DFT results

* a-HfO₂-coated a-InGa₃Zn₂O₈, O atom (bonded to 1 H at 0.97 Å, 1 Zn at 2.02 Å, 1 In at 2.18 Å and 1 Hf at 2.30 Å; bonded to the added H; 0.1 Å into the amorphous InGa3Zn2O8 from the interface) at a Ga vacancy with added H (charge +1; spin moment 1 μB; 1.4 Å into the amorphous InGa3Zn2O8 from the interface) in a stack: PBEsol ΔSCF on HSE06 geometries (remark: atoms' shifts narrowly missed their lab check; one small model of the interface; the mean of any spin-split line; includes a wider rearrangement of the stack; atoms move off their sites; the passivant doesn't stay bonded at the defect) O 1s binding energy shift with respect to the same atom without the defect 2.06 eV
* amorphous In-Ga-Zn oxide (In:Ga:Zn = 2:1:3), O atom (neighbours In at 2.05 Å (which has 6 O), In at 2.07 Å (6 O), In at 2.29 Å (5 O), In at 2.50 Å (4 O); 3.19 Å from the defect) at an O vacancy holding one H (charge -1; as H on metal; the missing O was bonded to 2 In and 2 Zn; nearest metals In at 1.4 Å, In at 2.3 Å, Zn at 2.4 Å, Zn at 3.1 Å and Zn at 3.1 Å): HSE06 ΔSCF on r2SCAN geometries (remark: not checked against measurements; a learned potential made the glass; it may ionize in a larger cell; metals trap two of the electrons, and in HSE06 such forms are almost never as stable as charge +1; without the cell's charged background, about 0.2 eV higher per unit of positive charge) oxygen 1s core-level binding energy minus its mean value in the film without defects -0.74 eV
* amorphous In2O3, O atom (neighbours In at 2.15 Å (which has 5 O), In at 2.16 Å (6 O), In at 2.25 Å (4 O), In at 2.34 Å (5 O); 2.33 Å from the defect) at an O vacancy (charge 0; the missing O was bonded to 4 In; nearest metals In at 1.7 Å, In at 2.2 Å, In at 2.3 Å, In at 2.6 Å and In at 3.8 Å): LAK ΔSCF on r2SCAN geometries (remark: not checked against measurements; a learned potential made the glass; it may ionize in a larger cell; includes a lasting rearrangement of the glass) oxygen 1s core-level binding energy minus its mean value in the film without defects 0.12 eV
* HZO in No. 7, substitutional tantalum impurity at the hafnium site neighboring a substitutional lanthanum impurity at the zirconium site, polar orthorhombic phase, Hf and Zr in alternate (001) planes, charge 0, atom: O with 1 Ta at 1.93 Å, 1 Zr at 2.13 Å and 1 La at 2.25 Å, 1.9 Å from the defect: PBEsol ΔSCF on r2SCAN geometries (remark: such values missed their lab check) oxygen 1s core-electron binding energy minus its value at the same site in the defect-free lattice 0.10 eV, O 1s core-level shift with respect to the site-averaged pristine bulk value -0.12 eV
* HfO₂/Si(001) interface, O atom (bonded to 2 Hf at 1.97 Å with an angle of 148°; 1.0 Å from the defect's centre; 2.6 Å into the amorphous HfO2 from the interface) at an O vacancy (charge +2; 2.7 Å into the amorphous HfO2 from the interface) in a stack: HSE06 ΔSCF (remark: atoms' shifts narrowly missed their lab check; one small model of the interface; includes a wider rearrangement of the stack; atoms move off their sites) O 1s binding energy shift with respect to the same atom without the defect 0.47 eV
* a-Al₂O₃-coated a-In₃GaZn₂O₈, O atom (bonded to 3 Al at 1.77 to 1.88 Å; 2.4 Å from the defect's centre; 2.7 Å into the amorphous Al2O3 from the interface) at an O vacancy (charge +2; 3.3 Å into the amorphous Al2O3 from the interface) in a stack: r2SCAN ΔSCF on HSE06 geometries (remark: atoms' shifts narrowly missed their lab check; one small model of the interface; includes a wider rearrangement of the stack) oxygen 1s binding energy minus its average over the interior of the amorphous Al₂O₃ lacking the defect 1.20 eV
* monoclinic HfO2 in P21/c, Ba on Hf's site next to Ti on Hf's site, charge -2, atom: O with 1 Ti at 1.76 Å, 1 Hf at 2.11 Å and 1 Ba at 2.43 Å, 1.8 Å from the defect: PBEsol ΔSCF on r2SCAN geometries (remark: such values missed their lab check) oxygen 1s core-electron binding energy minus its value at the same site in the defect-free lattice -0.50 eV, O 1s core-level shift with respect to the site-averaged pristine bulk value -0.74 eV
* non-crystalline HfO₂ confined between the (001) faces of two Ti₃AlC electrodes, added O atom (bonded to 1 Al at 1.84 Å and 4 Ti at 2.03 to 2.08 Å; 4.0 Å into the electrode from the electrode's outer plane) at interstitial O (4.0 Å into the electrode from the electrode's outer plane) in a stack: r2SCAN ΔSCF (remark: atoms' shifts narrowly missed their lab check; one small model of the interface; the stack's own moments are left out; the shift's zero is unsure by a few tenths of an eV; includes this model's interface dipole) O 1s XPS peak shift toward higher binding energy relative to the mean line of defect-free a-HfO₂ at 3–5.5 Å from the metal 0.20 eV
* silanol-terminated SiO₂ (α-cristobalite, (101) face) with 4.9 single ≡Si–OH sites per nm², O atom (in C3H11AlNO3; bonded to 2 O) of the adsorbed product of the step O-AlH2(NMe3)* + O3 → O-AlH(NMe3)(OOOH)* (earlier: AlH3(NMe3) binds at O-H and loses H as H2), coverage 0.61 per nm²: HSE06 ΔSCF on r2SCAN+rVV10 geometries (remark: not checked against measurements; the product may have lower forms; less sure, as electrons probably drifted into a level that the hole pulls down) core-level O 1s binding-energy shift relative to O bonded to 2 O in gaseous O₃ -5.70 eV
* a-SiO₂-coated a-InGaZnO₄, O atom (bonded to 1 H at 1.00 Å, 1 Ga at 1.86 Å and 2 Zn at 2.13 to 2.28 Å; bonded to the added H; 6.8 Å into the amorphous InGaZnO4 from the interface) at W on Ga's site with added H (charge +4; 6.8 Å into the amorphous InGaZnO4 from the interface) in a stack: PBEsol ΔSCF on HSE06 geometries (remark: atoms' shifts narrowly missed their lab check; one small model of the interface; includes a wider rearrangement of the stack; an unsure alignment) O 1s binding energy shift with respect to the same atom without the defect 2.23 eV, ΔE_B^initial(O 1s) vs. the same atom without the defect 1.68 eV, core-hole screening contribution to the O 1s shift with respect to the same atom in the absence of the defect 0.55 eV
* GeO2 on Ge(001), O atom (bonded to 2 Ge at 1.74 to 1.76 Å with an angle of 135°; 2.2 Å from the defect's centre; 0.2 Å into the amorphous GeO2 from the interface) at an O vacancy (charge 0; 0.9 Å into the Ge from the interface) in a stack: PBEsol ΔSCF on HSE06 geometries (remark: atoms' shifts narrowly missed their lab check; one small model of the interface) oxygen 1s binding energy minus its average over the interior of the amorphous GeO₂ lacking the defect -0.71 eV, initial-state component of the O 1s binding-energy shift, referenced to the average peak position inside the pristine a-GeO₂ 0.04 eV, total minus initial-state O 1s BE shift, both measured from the mean line inside the amorphous GeO₂ with the defect absent -0.75 eV
* hexagonal La2O3 in P-3m1, Ge on La's site next to a vacancy of O, charge +1, on the O site with 4 La at 2.37 to 2.45 Å, atom: O with 5 La at 2.41 to 2.77 Å, 3.5 Å from the defect: HSE06 ΔSCF on r2SCAN geometries (remark: such values missed their lab check) oxygen 1s core-electron binding energy minus its value at the same site in the defect-free lattice -0.16 eV, O 1s core-level shift with respect to the site-averaged pristine bulk value -0.43 eV
* bare anatase TiO2(101), O atom (bonded to C and Si, and to Ti of the surface) of intact adsorbed SiMe3(OMe), coverage 0.86 per nm²: PBEsol ΔSCF on r2SCAN+rVV10 geometries (remark: not checked against measurements) core-level O 1s binding-energy shift (relative to O bonded to C and Si in gaseous SiMe3(OMe)) 0.46 eV
* SiO2 on Si(111), O atom (bonded to 2 Si at 1.63 to 1.66 Å with an angle of 137°; 3.3 Å from the defect's centre; 0.8 Å into the amorphous SiO2 from the interface) at interstitial H (charge 0; spin moment 1 μB; 2.0 Å into the amorphous SiO2 from the interface) in a stack: PBEsol ΔSCF on HSE06 geometries (remark: atoms' shifts narrowly missed their lab check; one small model of the interface; the mean of any spin-split line; a bond of the stack has broken) O 1s binding energy shift with respect to the same atom without the defect 0.01 eV
* amorphous Ga2O3, O atom (neighbours Ga at 1.87 Å (which has 4 O), Ga at 1.94 Å (6 O), Ga at 1.94 Å (3 O); 2.71 Å from the defect) at interstitial H (charge -1; as H on metal; nearest metals Ga at 1.5 Å, Ga at 2.6 Å, Ga at 3.4 Å, Ga at 3.4 Å and Ga at 3.5 Å): HSE06 ΔSCF on r2SCAN geometries (remark: not checked against measurements; a learned potential made the glass; usually not the lowest form at this charge; without the cell's charged background, about 0.2 eV higher per unit of positive charge) oxygen 1s core-level binding energy minus its mean value in the film without defects -0.12 eV
* clean monoclinic ZrO₂(1̄11) surface, O atom (bonded to C, and to Zr of the surface; one of 2 alike) of intact adsorbed CO2, coverage 0.75 per nm²: r2SCAN ΔSCF on r2SCAN+rVV10 geometries (remark: not checked against measurements) O 1s XPS chemical shift referenced to the O atom bonded to C in the free CO₂ molecule -4.99 eV, initial-state contribution to the oxygen 1s chemical shift from oxygen bonded to carbon in CO₂ vapour -2.20 eV, O 1s core-level shift minus its initial-state part, relative to O bonded to C in gas-phase CO₂ -2.79 eV
* a-HfO₂-coated a-In₃GaZn₂O₈, O atom (bonded to 1 Ga at 1.84 Å and 2 Hf at 2.07 to 2.25 Å; 2.6 Å from the defect's centre; 0.7 Å into the amorphous HfO2 from the interface) at an O vacancy (charge +2; 0.5 Å into the amorphous In3GaZn2O8 from the interface) in a stack: PBEsol ΔSCF on HSE06 geometries (remark: atoms' shifts narrowly missed their lab check; one small model of the interface; includes a wider rearrangement of the stack) O 1s binding energy shift with respect to the same atom without the defect 0.54 eV, ΔE_B^initial(O 1s) vs. the same atom without the defect 0.55 eV, core-hole screening contribution to the O 1s shift with respect to the same atom in the absence of the defect -0.01 eV
* cation-terminated In₀.₅Ga₀.₅As(001) capped with Al₂O₃, O atom (bonded to 3 Al at 1.79 to 1.89 Å; 2.8 Å from the defect's centre; 2.6 Å into the amorphous Al2O3 from the interface) at an O vacancy (charge 0; 0.8 Å into the amorphous Al2O3 from the interface) in a stack: PBEsol ΔSCF on HSE06 geometries (remark: atoms' shifts narrowly missed their lab check; one small model of the interface; the alloy is an ordered stand-in; atoms move off their sites) oxygen 1s binding energy minus its average over the interior of the amorphous Al₂O₃ lacking the defect 0.18 eV, initial-state component of the O 1s binding-energy shift, referenced to the average peak position inside the pristine a-Al₂O₃ 0.64 eV, total minus initial-state O 1s BE shift, both measured from the mean line inside the amorphous Al₂O₃ with the defect absent -0.46 eV
* a-InGaZnO (In:Ga:Zn = 1:2:1), O atom (of a hydroxyl; neighbours Ga at 1.89 Å (which has 5 O), Zn at 2.00 Å (4 O); H at 0.976 Å; 0.98 Å from the defect) at interstitial H (charge +1; as a hydroxyl; nearest metals Ga at 2.4 Å, Zn at 2.6 Å, Ga at 2.7 Å, Ga at 3.3 Å and In at 3.4 Å): LAK ΔSCF on r2SCAN geometries (remark: a learned potential made the glass; without the cell's charged background, about 0.2 eV higher per unit of positive charge) oxygen 1s core-level binding energy minus its mean value in the film without defects 2.11 eV
* a-InGaZnO (In:Ga:Zn = 1:1:2), O atom (neighbours Zn at 1.95 Å (which has 4 O), In at 2.12 Å (6 O), In at 2.14 Å (5 O), In at 2.29 Å (6 O)), defect-free, quenched sample 7: HSE06 ΔSCF on r2SCAN geometries (remark: not checked against measurements; a learned potential made the glass) oxygen 1s core-level binding energy minus its mean value in the film without defects -0.27 eV
* amorphous indium gallium oxide with an atomic In:Ga ratio of 1:1, O atom (neighbours Ga at 1.90 Å (which has 4 O), Ga at 1.96 Å (4 O), In at 2.13 Å (5 O)), defect-free, quenched sample 8: LAK ΔSCF on r2SCAN geometries (remark: not checked against measurements; a learned potential made the glass) oxygen 1s core-level binding energy minus its mean value in the film without defects 0.23 eV
* rhombohedral LaAlO3 in R-3c, N on O's site next to Sr on La's site, charge +2, atom: O with 1 N at 1.46 Å, 1 Al at 1.97 Å, 3 La at 2.60 to 3.10 Å and 1 Sr at 2.74 Å, 1.5 Å from the defect: r2SCAN ΔSCF (remark: such values missed their lab check) O 1s core-level shift (CLS) referenced to the ideal bulk crystal 2.61 eV, O 1s initial-state CLS vs. defect-free bulk 2.63 eV, final-state term of the O 1s CLS (referenced to the defect-free bulk) -0.02 eV
* a-HfO₂-coated a-In₂O₃, O atom (bonded to 1 S at 1.64 Å and 2 Hf at 2.10 to 2.29 Å; bonded to the added S; 1.7 Å into the amorphous HfO2 from the interface) at an O vacancy with added S (charge +2; 2.6 Å into the amorphous HfO2 from the interface) in a stack: HSE06 ΔSCF (remark: atoms' shifts narrowly missed their lab check; one small model of the interface; includes a wider rearrangement of the stack) O 1s binding energy shift with respect to the same atom without the defect 2.45 eV
* a-InGaZnO (In:Ga:Zn = 1:3:2), O atom (neighbours Ga at 1.93 Å (which has 5 O), Ga at 1.99 Å (5 O), Ga at 2.03 Å (4 O), In at 2.28 Å (5 O); 2.35 Å from the defect) at an O vacancy (charge 0; the missing O was bonded to 1 In and 2 Ga; nearest metals Ga at 1.6 Å, Ga at 1.8 Å, In at 2.5 Å, Ga at 3.0 Å and Zn at 3.2 Å): LAK ΔSCF on r2SCAN geometries (remark: not checked against measurements; a learned potential made the glass) oxygen 1s core-level binding energy minus its mean value in the film without defects 0.18 eV
* amorphous In-Ga-Zn oxide (In:Ga:Zn = 1:4:1), O atom (of a hydroxyl; neighbours Zn at 2.01 Å (which has 4 O), Ga at 2.01 Å (5 O); H at 0.966 Å; 0.97 Å from the defect) at interstitial H (charge +1; as a hydroxyl; nearest metals Ga at 2.4 Å, Ga at 2.4 Å, Zn at 2.4 Å, Ga at 2.8 Å and Zn at 3.1 Å): LAK ΔSCF on r2SCAN geometries (remark: a learned potential made the glass; without the cell's charged background, about 0.2 eV higher per unit of positive charge) oxygen 1s core-level binding energy minus its mean value in the film without defects 1.74 eV
* β-Si3N4(0001) with 6.0 Si-H and 6.0 NH per nm², O atom (in HO2; bonded to H and O; donating an H bond to N) of reacted O2 (turned into HO2 (with H from the slab, on Si)), coverage 0.67 per nm²: HSE06 ΔSCF on r2SCAN+rVV10 geometries (remark: not checked against measurements; other products may be lower; less sure, as electrons probably drifted into a level that the hole pulls down) XPS chemical shift of O 1s vs. O bonded to 2 H in H₂O(g) -2.27 eV
* layer of (001)-oriented m-HfO₂ with an amorphous SiO₂ underlayer, O atom (bonded to 2 Si at 1.64 Å with an angle of 136°; 4.6 Å from the defect's centre; 4.1 Å into the amorphous SiO2 from the other interface) at an O vacancy (charge 0; 6.2 Å into the amorphous SiO2 from the interface) in a stack: r2SCAN ΔSCF on HSE06 geometries (remark: atoms' shifts narrowly missed their lab check; one small model of the interface; includes this model's interface dipole) ΔBE of O 1s (reference: mean line inside monoclinic HfO₂, defect absent) 1.82 eV
* amorphous indium zinc oxide with an atomic In:Zn ratio of 1:1, O atom (of a hydroxyl; neighbours Zn at 1.93 Å (which has 4 O), Zn at 1.94 Å (4 O); H at 0.980 Å; 0.98 Å from the defect) at interstitial H (charge -1; as a hydroxyl; nearest metals Zn at 2.5 Å, Zn at 2.6 Å, Zn at 2.7 Å, In at 2.9 Å and Zn at 3.2 Å): LAK ΔSCF on r2SCAN geometries (remark: a learned potential made the glass; it may ionize in a larger cell; metals trap two of the electrons, and in HSE06 such forms are almost never as stable as charge +1; without the cell's charged background, about 0.2 eV higher per unit of positive charge) oxygen 1s core-level binding energy minus its mean value in the film without defects 1.03 eV
* buckled-dimer Si₀.₅Ge₀.₅(100)p(2×2) surface without adsorbates, O atom (in C5MoO5; bonded to C; one of 5 alike) of reacted Mo(CO)6 (split into C5MoO5 (on Ge and Si) and CO (on Si)), coverage 0.82 per nm²: PBEsol ΔSCF on r2SCAN+rVV10 geometries (remark: not checked against measurements; one random arrangement of the alloy; other products may be lower; less sure, as electrons probably drifted into a level that the hole pulls down) shift in O 1s binding energy from O bonded to C in gaseous hexacarbonylmolybdenum -1.98 eV
* (010)-oriented monoclinic HfO₂ between (110)-oriented molybdenum electrodes with an additional 5.6 oxygen atoms per square nanometre, O atom (bonded to 1 Hf at 1.97 Å and 2 Mo at 1.98 to 2.08 Å; 3.0 Å from the defect's centre; 1.3 Å outside the electrode's outer plane) at interstitial O (3.8 Å into the monoclinic HfO2(010) from the electrode's outer plane) in a stack: r2SCAN ΔSCF (remark: atoms' shifts narrowly missed their lab check; one small model of the interface; includes a wider rearrangement of the stack; atoms move off their sites) O 1s binding energy shift with respect to the same atom without the defect -0.38 eV
* non-crystalline InGaZnO₄, O atom (neighbours Ga at 1.81 Å (which has 4 O), Zn at 1.97 Å (5 O), In at 2.12 Å (4 O); 3.86 Å from the defect) at interstitial H (charge -1; as H on metal; nearest metals In at 1.8 Å, In at 2.2 Å, Zn at 2.4 Å, Ga at 3.1 Å and Ga at 3.3 Å): r2SCAN ΔSCF (remark: not checked against measurements; a learned potential made the glass; usually not the lowest form at this charge; includes a lasting rearrangement of the glass; without the cell's charged background, about 0.2 eV higher per unit of positive charge) oxygen 1s core-level binding energy minus its mean value in the film without defects -0.13 eV
* a-InGaZnO (In:Ga:Zn = 4:1:1), O atom (neighbours Zn at 1.96 Å (which has 4 O), In at 2.11 Å (5 O), In at 2.15 Å (4 O), In at 2.40 Å (5 O); 2.64 Å from the defect) at an O vacancy holding two H (charge 0; as two H on metals; the missing O was bonded to 3 In and 1 Zn; nearest metals In at 2.2 Å, Zn at 2.2 Å, In at 2.3 Å, In at 2.5 Å and Ga at 3.2 Å): HSE06 ΔSCF on r2SCAN geometries (remark: not checked against measurements; a learned potential made the glass) oxygen 1s core-level binding energy minus its mean value in the film without defects 0.05 eV